| Compound | Space group | Case | Functional | Result |
|---|---|---|---|---|
| TaNbRu2 | P4/mmm | - | DFT (PBEsol) | formation energy -0.25 eV/atom |
| TaWSi2 | Pmmm | at 3 GPa | r²SCAN+rVV10 | mean atomic volume 14.6 A^3/atom |
| ZrPtSi2 | Pmn21 | -1.5% biaxial strain in the (001) plane | DFT (PBEsol) | mean atomic volume 15.2 A^3/atom |
| Li$_2$O$_6$WZr | R3 | - | PET-MAD-S 1.6 (machine-learned potential) | min. optical phonon freq. at Γ (imag. as negative) 156.8 1/cm |
| Ga$_3$InP$_4$ | R3m | - | RPBE | hole effective mass (harmonic mean over directions) 0.224 m_e |
| BiSbS3 | - | sheet | HSE06@PBE | calculated minimum vertical band gap 1.448 eV |
| GeSi$_5$ | I$\bar{4}$m2 | under biaxial strain of -0.75% in the (001) plane | DFT (PBE) | min. optical phonon freq. at Γ (imag. as negative) 110.7 1/cm |
| Fe$_8$MoW$_3$ | P3m1 | (10$\bar{1}$0) in-plane biaxial strain of +2%, no out-of-plane cell relaxation | EAM (force field) | strain energy per atom 17.25 meV/atom; average of the two in-plane principal stresses (tension taken as positive) 10.43 GPa |